{"compound": "cleavage of SiH3CH3* into SiH2CH3* and H* on the (100) face of Co/Si-terminated CoSi predosed with 3.2 Me-amd per square nanometre", "system": "1.56 nm² cell, Me-amd: N,N'-dimethylacetamidinate", "method": "r²SCAN+rVV10//rev-vdW-DF2", "remark": "the same calculation in rev-vdW-DF2 missed its lab check on clean surfaces' barriers; the layer has a lower arrangement that the search missed; the slab's lower magnetic state isn't used", "energy of the transition state relative to the gas-phase reactant [eV]": -0.10}
{"compound": "titanium carbide", "space_group": "Fm-3m", "system": "vacancy-mediated scandium diffusion, on the Ti sublattice, in a pair with one Ti vacancy", "method": "PBEsol on r²SCAN geometries", "remark": "not checked against measurements", "solute-vacancy binding energy (positive if they attract) [eV]": 0.43}
{"compound": "rearranged form of bare monoclinic ZrO2(001), after adsorbing 11.2 HCl per nm²", "system": "removal of one surface atom as H2O(g), 1.07 nm² cell", "method": "r²SCAN+rVV10", "remark": "not checked against measurements; a rebuilt layer, which a real surface needn't reach; an upper bound", "removal energy (at the easiest site found, with any ligands taken from the surface) [eV]": 0.92}
{"compound": "hydrogen-assisted abstraction IrF6* + H* → IrF5* + HF* on Ir(211) precovered with 5.5 H per nm²", "system": "1.09 nm² surface supercell", "method": "harmonic transition-state theory on RPBE//rev-vdW-DF2", "remark": "only an estimate, as no saddle converged; may be too fast, as any rise to the separated fragments isn't counted", "log10 of the forward rate constant in s⁻¹ (200 °C, per site at unit coverages)": 3.3, "log10 of the forward rate constant in s⁻¹ (300 °C, per site at unit coverages)": 5.1, "log10 of the forward rate constant in s⁻¹ (400 °C, per site at unit coverages)": 6.4}
{"compound": "Ru interstitial in a-TiSi2O6", "system": "charge +2, Fermi level at the gap centre, ⟨lowest-energy site⟩ averaged over the simulation cells", "method": "r²SCAN+rVV10 on r²SCAN geometries", "remark": "not checked against measurements; a learned potential made the glass", "solution energy (against bulk Ru) [eV]": 2.12, "solution energy (against a free Ru atom) [eV]": -4.55}
{"compound": "interstitial H near the interface of HfO2 on In-terminated InAs(001)", "system": "0.8 Å into the amorphous HfO2 from interface 1, the upper cation-terminated (001) face of InAs against HfO2, bonded to 1 O at charge +1, bonded to 1 Hf + 1 In at charge -1", "method": "r2SCAN", "remark": "one site in one model; one charge is only metastable; the same calculation in HSE06 missed its lab check", "transition level above valence band of InAs (+1/-1) [eV]": 1.04}
{"compound": "SnF4(001)", "system": "ligand transfer F* + BCl3 → Cl* + BFCl2, which hands Cl to a top Sn atom (originally bonded to 6 F; already with 2 Cl in place of as many F), 1.65 nm² cell", "method": "ωB97M-V//r²SCAN+rVV10", "remark": "not checked against measurements; the product has a lower form", "reaction energy (from the separated reactants to the separated products) [eV]": 0.20}
{"compound": "β-gallium oxide", "system": "(C_O + Zn_Ga) complex, charge 0, spin 1/2, on the Ga site with 4 O at a mean 1.84 Å and the O site with 3 Ga at a mean 1.87 Å, about C1 symmetry, nucleus: C with 1 O at 1.46 Å, 2 Ga at 1.99 to 2.00 Å and 1 Zn at 2.15 Å, part of the defect and with the most spin", "method": "r²SCAN on HSE06 geometries", "net spin on the atom (in its Voronoi cell) [electrons]": 0.637}
{"compound": "Mn on the Si site at the Σ9 (221)[1-10] symmetric tilt GB in CaF₂-type CoSi2", "system": "segregant areal density 0.79 nm^-2", "method": "r²SCAN + Landauer transport", "remark": "this method missed its lab check on pure metals' clean boundaries; what a magnetic solute adds depends strongly on the functional; the functionals differ on the solute's moment; may not be converged", "specific resistance of one spin channel alone (spin up) [fΩ m²]": 5.62, "specific resistance of one spin channel alone (spin down) [fΩ m²]": 5.59}
{"compound": "pristine Ru(0001) slab", "system": "gain peak (mostly the C-H stretch of CH3 bonded to N; the 4th highest in wavenumber of 4 such) in the infrared difference spectrum (after less before, reacting groups only, field normal to the surface, 20 cm-1 line width) of the step Ta(NMe2)5 → Ta(NMe2)4* + NMe2*, 1.0 nm² supercell", "method": "r²SCAN+rVV10", "remark": "such values missed their lab check in r2SCAN+rVV10; the product may have lower forms", "harmonic wavenumber [cm-1]": 2953}
{"compound": "freestanding Hf0.5Zr0.5O2 membrane with (101) faces and 6 cation layers, derived from the tetragonal P42/nmc polymorph", "system": "indexed on a 3.6 × 3.6 × 5.2 Å cell, Hf and Zr in alternate planes, bare, doped with 1 La for Hf and 1 F for O per 45 Å² cell, dopants in the outermost cation layer", "method": "one-shot HSE06 on r²SCAN+rVV10 orbitals and geometries", "remark": "not checked against measurements; the doped film is only metastable; the k-mesh can miss a band edge", "ionisation energy (face near the dopants) [eV]": 7.42, "ionisation energy (far face) [eV]": 7.89, "electron affinity (face near the dopants) [eV]": 1.81, "electron affinity (far face) [eV]": 2.28, "computed band gap (counting any surface states) [eV]": 5.61}
{"compound": "reaction of IrH(PF3)4 with HCl to form IrCl(PF3)4 and H2 in the gas phase", "method": "transition-state theory with Eckart tunneling on PBE0-D3(BJ)//ωB97X-D3(BJ)", "remark": "the same calculation in ωB97M-V missed its lab check on rates; a lower saddle may exist", "log10 of the rate constant in cm³ molecule⁻¹ s⁻¹ (100 °C, high-pressure limit)": -38.4, "log10 of the rate constant in cm³ molecule⁻¹ s⁻¹ (200 °C, high-pressure limit)": -33.0, "log10 of the rate constant in cm³ molecule⁻¹ s⁻¹ (300 °C, high-pressure limit)": -29.4, "log10 of the rate constant in cm³ molecule⁻¹ s⁻¹ (400 °C, high-pressure limit)": -26.9}